Computed values

Fe2Co3Ni2 [R3m], (11-20) surface, 4.9 Å film by DFT (PBEsol) => γ$_{surf}$ 2.77 J/m2
AuNb$_8$ [I4/mmm], (101)-oriented surface, 12.7 Å film by MS1 => near-Fermi-level density of states (DOS, window half-width ≈ 0.2 eV) 0.994 states/eV per atom
V$_2$NiS$_4$ [C2/m], (010)-oriented surface, 4.8 Å film by DFT (PBEsol) => near-Fermi-level density of states (DOS, window half-width ≈ 0.2 eV) 0.544 states/eV per atom
tau-MnAl [P4/mmm], W substituting for Mn, 1 in 16 by DFT (PBEsol) => near-Fermi-level density of states (DOS, window half-width ≈ 0.4 eV) 0.607 states/eV per atom, spin polarization P close to the Fermi level -31.73 %, total spin magnetic moment of the cell 34.65 Bohr magnetons, highest spin magnetic moment among all atomic sites 2.425 Bohr magnetons
NbMoAl6 [C2/m] by SevenNet-0 (machine-learned potential) => atomic volume 15.6 A^3/atom
lanthanum cobaltite (LaCoO$_3$) [Pnma], (001)-oriented surface, 8.1 Å film by HISS => highest spin magnetic moment among all atomic sites 1.897 Bohr magnetons
barium indate (Ba$_2$In$_2$O$_5$) [C2/m], (001)-oriented surface, 11.9 Å film by SCAN+rVV10 => ionization potential 4.97 eV
Nb$_2$Cu$_3$O$_8$ [P$\bar{1}$] by DFT (PBEsol) (remark: not the ground state) => magnetic moment per atom 0.21 μB per atom